{"compound": "reaction 4 Zn(C2H5)2(g) + MoBr4(g) → Mo(s) + 4 Zn(C2H5)Br(g) + 4 C2H4(g) + 2 H2(g)", "method": "RPBE//rev-vdW-DF2", "remark": "this method missed its lab check, putting depositions too far uphill", "electronic contribution to the reaction energy [eV]": -0.33, "thermodynamic driving force as ΔG of reaction at 200 °C, each gas at 1 bar [eV]": -4.05, "thermodynamic driving force as ΔG of reaction at 300 °C, each gas at 1 bar [eV]": -4.71, "thermodynamic driving force as ΔG of reaction at 400 °C, each gas at 1 bar [eV]": -5.36}
{"compound": "the reaction TaI5(g) + 13/4 SiH4(g) → TaSi2(s) + 5/4 SiI4(g) + 13/2 H2(g)", "method": "rev-vdW-DF2", "remark": "this method missed its lab check, putting depositions too far uphill", "electronic contribution to the reaction energy [eV]": -1.76, "thermodynamic driving force as ΔG of reaction at 200 °C, each gas at 1 bar [eV]": -3.59, "thermodynamic driving force as ΔG of reaction at 300 °C, each gas at 1 bar [eV]": -3.93, "thermodynamic driving force as ΔG of reaction at 400 °C, each gas at 1 bar [eV]": -4.29}
{"compound": "reaction Co(iPr-dad)2(g) + 2 SiH3CH3(g) → CoSi2(s) + 8/3 CH3CCH(g) + 2 CH3CN(g) + 2 C2H4(g) + 2 HCN(g) + 26/3 H2(g)", "system": "iPr-dad: 1,4-diisopropyl-1,4-diazabutadiene", "method": "rev-vdW-DF2", "remark": "this method missed its lab check, putting depositions too far uphill", "electronic contribution to the reaction energy [eV]": 12.53, "thermodynamic driving force as ΔG of reaction at 200 °C, each gas at 1 bar [eV]": 0.67, "thermodynamic driving force as ΔG of reaction at 300 °C, each gas at 1 bar [eV]": -1.40, "thermodynamic driving force as ΔG of reaction at 400 °C, each gas at 1 bar [eV]": -3.47}
{"compound": "reaction 3 Ir(CH2CHCH2)(CO)3(g) + 5 SiH3CH3(g) → Ir3Si5(s) + 3 CH3CHCH2(g) + 5/2 C2H4(g) + 9 CO(g) + 17/2 H2(g)", "method": "optB88-vdW//rev-vdW-DF2", "remark": "this method missed its lab check, putting depositions too far uphill", "electronic contribution to the reaction energy [eV]": 3.34, "thermodynamic driving force as ΔG of reaction at 200 °C, each gas at 1 bar [eV]": -6.59, "thermodynamic driving force as ΔG of reaction at 300 °C, each gas at 1 bar [eV]": -8.45, "thermodynamic driving force as ΔG of reaction at 400 °C, each gas at 1 bar [eV]": -10.30}
{"compound": "overall reaction WCl5(g) + (9/2) SiH3CH3(g) = WSi2(s) + (5/2) SiCl2(g) + (27/4) H2(g) + (9/2) CH3(g)", "method": "optB88-vdW//rev-vdW-DF2", "remark": "this method missed its lab check, putting depositions too far uphill", "electronic contribution to the reaction energy [eV]": 9.28, "thermodynamic driving force as ΔG of reaction at 200 °C, each gas at 1 bar [eV]": 3.41, "thermodynamic driving force as ΔG of reaction at 300 °C, each gas at 1 bar [eV]": 2.36, "thermodynamic driving force as ΔG of reaction at 400 °C, each gas at 1 bar [eV]": 1.30}
{"compound": "the reaction IrH(PF3)4(g) + SiH4(g) → IrSi(s) + 4 PF3(g) + 5/2 H2(g)", "method": "rev-vdW-DF2", "remark": "this method missed its lab check, putting depositions too far uphill", "electronic contribution to the reaction energy [eV]": 0.48, "thermodynamic driving force as ΔG of reaction at 200 °C, each gas at 1 bar [eV]": -2.94, "thermodynamic driving force as ΔG of reaction at 300 °C, each gas at 1 bar [eV]": -3.58, "thermodynamic driving force as ΔG of reaction at 400 °C, each gas at 1 bar [eV]": -4.22}
{"compound": "reaction 3/2 [NiCl2]2(g) + SiCl4(g) + 5 H2(g) → Ni3Si(s) + 10 HCl(g)", "method": "rev-vdW-DF2", "remark": "this method missed its lab check, putting depositions too far uphill", "electronic contribution to the reaction energy [eV]": -1.52, "thermodynamic driving force as ΔG of reaction at 200 °C, each gas at 1 bar [eV]": -2.86, "thermodynamic driving force as ΔG of reaction at 300 °C, each gas at 1 bar [eV]": -3.15, "thermodynamic driving force as ΔG of reaction at 400 °C, each gas at 1 bar [eV]": -3.43}
{"compound": "reaction 3 Rh(acac)3(g) + 8 SiH2I2(g) → Rh3Si4(s) + 4 SiI4(g) + 9 CH3CCH(g) + 9 CH2CO(g) + 7/2 H2(g) + 9 H2O(g)", "system": "acac: acetylacetonate", "method": "RPBE//rev-vdW-DF2", "remark": "this method missed its lab check, putting depositions too far uphill", "electronic contribution to the reaction energy [eV]": 17.00, "thermodynamic driving force as ΔG of reaction at 200 °C, each gas at 1 bar [eV]": -2.67, "thermodynamic driving force as ΔG of reaction at 300 °C, each gas at 1 bar [eV]": -6.43, "thermodynamic driving force as ΔG of reaction at 400 °C, each gas at 1 bar [eV]": -10.15}
{"compound": "reaction 4 RuAl(s) + Ru(acac)3(g) → 2 Al2O3(s) + 5 Ru(s) + 39/4 C(s) + 21/4 CH4(g)", "system": "acac: acetylacetonate", "method": "RPBE//rev-vdW-DF2", "remark": "this method missed its lab check, putting depositions too far uphill", "electronic contribution to the reaction energy [eV]": -15.90, "thermodynamic driving force as ΔG of reaction at 200 °C, each gas at 1 bar [eV]": -17.81, "thermodynamic driving force as ΔG of reaction at 300 °C, each gas at 1 bar [eV]": -18.13, "thermodynamic driving force as ΔG of reaction at 400 °C, each gas at 1 bar [eV]": -18.42}
{"compound": "reaction 7 Al3Ti(s) + Ti(N(CH3)2)4(g) → 4 AlN(s) + 8 TiC(s) + 17 Al(s) + 12 H2(g)", "method": "optB88-vdW//rev-vdW-DF2", "remark": "this method missed its lab check, putting depositions too far uphill", "electronic contribution to the reaction energy [eV]": -11.63, "thermodynamic driving force as ΔG of reaction at 200 °C, each gas at 1 bar [eV]": -20.06, "thermodynamic driving force as ΔG of reaction at 300 °C, each gas at 1 bar [eV]": -21.25, "thermodynamic driving force as ΔG of reaction at 400 °C, each gas at 1 bar [eV]": -22.46}
{"compound": "reaction Rh(acac)3(g) + 9 (CH3)2NNH2(g) → Rh(s) + 9 CH3NCH2(g) + 9 HCN(g) + 6 CO(g) + 39/2 H2(g)", "system": "acac: acetylacetonate", "method": "optB88-vdW//rev-vdW-DF2", "remark": "this method missed its lab check, putting depositions too far uphill", "electronic contribution to the reaction energy [eV]": 24.57, "thermodynamic driving force as ΔG of reaction at 200 °C, each gas at 1 bar [eV]": -4.46, "thermodynamic driving force as ΔG of reaction at 300 °C, each gas at 1 bar [eV]": -9.31, "thermodynamic driving force as ΔG of reaction at 400 °C, each gas at 1 bar [eV]": -14.20}
{"compound": "reaction Ru(chd)(CO)3(g) + 6 AlH3(N(CH3)3)(g) → RuAl6(s) + C6H6(g) + 6 N(CH3)3(g) + 3 CO(g) + 10 H2(g)", "system": "chd: 1,3-cyclohexadiene", "method": "r²SCAN+rVV10//rev-vdW-DF2", "remark": "this method missed its lab check, putting depositions too far uphill", "electronic contribution to the reaction energy [eV]": 0.71, "thermodynamic driving force as ΔG of reaction at 200 °C, each gas at 1 bar [eV]": -7.73, "thermodynamic driving force as ΔG of reaction at 300 °C, each gas at 1 bar [eV]": -9.33, "thermodynamic driving force as ΔG of reaction at 400 °C, each gas at 1 bar [eV]": -10.93}
{"compound": "net deposition reaction RuF5 (g) + 5⁄6 (CH3)2NNH2 (g) -> Ru (s) + 5⁄3 HCN (g) + 5 HF (g)", "method": "optB88-vdW//rev-vdW-DF2", "remark": "this method missed its lab check, putting depositions too far uphill", "electronic contribution to the reaction energy [eV]": -1.67, "thermodynamic driving force as ΔG of reaction at 200 °C, each gas at 1 bar [eV]": -5.17, "thermodynamic driving force as ΔG of reaction at 300 °C, each gas at 1 bar [eV]": -5.83, "thermodynamic driving force as ΔG of reaction at 400 °C, each gas at 1 bar [eV]": -6.50}
{"compound": "the reaction Co(acac)3(g) + Al(C2H5)3(g) → CoAl(s) + 15/2 C2H4(g) + 6 CO(g) + 3 H2(g)", "system": "acac: acetylacetonate", "method": "RPBE//rev-vdW-DF2", "remark": "this method missed its lab check, putting depositions too far uphill", "electronic contribution to the reaction energy [eV]": 9.28, "thermodynamic driving force as ΔG of reaction at 200 °C, each gas at 1 bar [eV]": -2.61, "thermodynamic driving force as ΔG of reaction at 300 °C, each gas at 1 bar [eV]": -4.76, "thermodynamic driving force as ΔG of reaction at 400 °C, each gas at 1 bar [eV]": -6.90}
{"compound": "reaction Ni(iPr-amd)2(g) + Si2H6(g) → NiSi2(s) + 2 CH3CH(CH3)NC(CH3)NC(CH3)CH3(g) + 4 H2(g)", "system": "iPr-amd: N,N'-diisopropylacetamidinate", "method": "rev-vdW-DF2", "remark": "this method missed its lab check, putting depositions too far uphill", "electronic contribution to the reaction energy [eV]": -0.75, "thermodynamic driving force as ΔG of reaction at 200 °C, each gas at 1 bar [eV]": -3.77, "thermodynamic driving force as ΔG of reaction at 300 °C, each gas at 1 bar [eV]": -4.31, "thermodynamic driving force as ΔG of reaction at 400 °C, each gas at 1 bar [eV]": -4.84}
{"compound": "conversion of MoO2Cl2(g) + 4 SiHCl3(g) + 3 H2(g) into MoSi2(s) + 2 SiCl3OH(g) + 8 HCl(g)", "method": "rev-vdW-DF2", "remark": "this method missed its lab check, putting depositions too far uphill", "electronic contribution to the reaction energy [eV]": 1.81, "thermodynamic driving force as ΔG of reaction at 200 °C, each gas at 1 bar [eV]": 0.68, "thermodynamic driving force as ΔG of reaction at 300 °C, each gas at 1 bar [eV]": 0.41, "thermodynamic driving force as ΔG of reaction at 400 °C, each gas at 1 bar [eV]": 0.14}
{"compound": "the reaction 56/9 Al3Sc(s) + Sc(Me-amd)Cp2(g) → 14/3 Al4C3(s) + 47/9 ScH2(s) + 2 ScN(s) + 77/18 H2(g)", "system": "Me-amd: N,N'-dimethylacetamidinate", "method": "r²SCAN+rVV10//rev-vdW-DF2", "remark": "this method missed its lab check, putting depositions too far uphill", "electronic contribution to the reaction energy [eV]": -12.40, "thermodynamic driving force as ΔG of reaction at 200 °C, each gas at 1 bar [eV]": -14.85, "thermodynamic driving force as ΔG of reaction at 300 °C, each gas at 1 bar [eV]": -14.89, "thermodynamic driving force as ΔG of reaction at 400 °C, each gas at 1 bar [eV]": -14.95}
{"compound": "reaction ScCp3(g) + 3 AlH3(N(CH3)3)(g) → Al3Sc(s) + 3 CpH(g) + 3 N(CH3)3(g) + 3 H2(g)", "method": "optB88-vdW//rev-vdW-DF2", "remark": "this method missed its lab check, putting depositions too far uphill", "electronic contribution to the reaction energy [eV]": 2.15, "thermodynamic driving force as ΔG of reaction at 200 °C, each gas at 1 bar [eV]": -1.06, "thermodynamic driving force as ΔG of reaction at 300 °C, each gas at 1 bar [eV]": -1.71, "thermodynamic driving force as ΔG of reaction at 400 °C, each gas at 1 bar [eV]": -2.36}
{"compound": "the reaction 1/2 [IrCl3]2(g) + 1/2 (CH3)2NNH2(g) → Ir(s) + HCN(g) + 3 HCl(g)", "method": "optB88-vdW//rev-vdW-DF2", "remark": "this method missed its lab check, putting depositions too far uphill", "electronic contribution to the reaction energy [eV]": -0.28, "thermodynamic driving force as ΔG of reaction at 200 °C, each gas at 1 bar [eV]": -2.67, "thermodynamic driving force as ΔG of reaction at 300 °C, each gas at 1 bar [eV]": -3.09, "thermodynamic driving force as ΔG of reaction at 400 °C, each gas at 1 bar [eV]": -3.50}
{"compound": "reaction 2 Ni(Me-amd)2(g) + SiH3CH3(g) → Ni2Si(s) + 2 HMe-amd(g) + 2 CH3NCCH2(g) + 2 CH2NH(g) + 3/2 H2(g) + CH3(g)", "system": "HMe-amd: N,N'-dimethylacetamidine, Me-amd: N,N'-dimethylacetamidinate", "method": "r²SCAN+rVV10//rev-vdW-DF2", "remark": "this method missed its lab check, putting depositions too far uphill", "electronic contribution to the reaction energy [eV]": 3.96, "thermodynamic driving force as ΔG of reaction at 200 °C, each gas at 1 bar [eV]": -0.51, "thermodynamic driving force as ΔG of reaction at 300 °C, each gas at 1 bar [eV]": -1.34, "thermodynamic driving force as ΔG of reaction at 400 °C, each gas at 1 bar [eV]": -2.18}
{"compound": "the reaction RhCp(CO)2(g) + 2 Al(CH3)2Cl(g) → RhAl(s) + Al(CH3)Cl2(g) + CpH(g) + 3/2 C2H2(g) + 2 CO(g) + 5/2 H2(g)", "method": "rev-vdW-DF2", "remark": "this method missed its lab check, putting depositions too far uphill", "electronic contribution to the reaction energy [eV]": 4.14, "thermodynamic driving force as ΔG of reaction at 200 °C, each gas at 1 bar [eV]": 0.68, "thermodynamic driving force as ΔG of reaction at 300 °C, each gas at 1 bar [eV]": 0.09, "thermodynamic driving force as ΔG of reaction at 400 °C, each gas at 1 bar [eV]": -0.50}
{"compound": "reaction Ti(CH3CH(CH3)O)4(g) + 2/3 Si3H8(g) → TiSi2(s) + 4 CH3C(CH3)O(g) + 14/3 H2(g)", "method": "rev-vdW-DF2", "remark": "this method missed its lab check, putting depositions too far uphill", "electronic contribution to the reaction energy [eV]": 5.04, "thermodynamic driving force as ΔG of reaction at 200 °C, each gas at 1 bar [eV]": -0.38, "thermodynamic driving force as ΔG of reaction at 300 °C, each gas at 1 bar [eV]": -1.34, "thermodynamic driving force as ΔG of reaction at 400 °C, each gas at 1 bar [eV]": -2.30}
{"compound": "reaction 20 Mo(s) + Mo(CH2CHCH2)Cp(CO)2(g) → 10 Mo2C(s) + MoO2(s) + 5 H2(g)", "method": "r²SCAN+rVV10//rev-vdW-DF2", "remark": "this method missed its lab check, putting depositions too far uphill", "electronic contribution to the reaction energy [eV]": -8.45, "thermodynamic driving force as ΔG of reaction at 200 °C, each gas at 1 bar [eV]": -11.48, "thermodynamic driving force as ΔG of reaction at 300 °C, each gas at 1 bar [eV]": -11.83, "thermodynamic driving force as ΔG of reaction at 400 °C, each gas at 1 bar [eV]": -12.21}
{"compound": "reaction Ir(EtCp)(chd)(g) → Ir(s) + 35/4 C(s) + 17/4 CH4(g)", "system": "chd: 1,3-cyclohexadiene", "method": "RPBE//rev-vdW-DF2", "remark": "this method missed its lab check, putting depositions too far uphill", "electronic contribution to the reaction energy [eV]": -4.66, "thermodynamic driving force as ΔG of reaction at 200 °C, each gas at 1 bar [eV]": -6.84, "thermodynamic driving force as ΔG of reaction at 300 °C, each gas at 1 bar [eV]": -7.24, "thermodynamic driving force as ΔG of reaction at 400 °C, each gas at 1 bar [eV]": -7.62}